Computed values

* HfO2 in Pca21, orthorhombic, silicon–magnesium defect pair (Si(Hf)–Mg(Hf)): HSE06 (remark: some electrons of Mg_Hf–Si_Hf(-4) may be the host's own; Mg_Hf–Si_Hf(-4) may not be converged) net spin moment (charge -4) 0 μB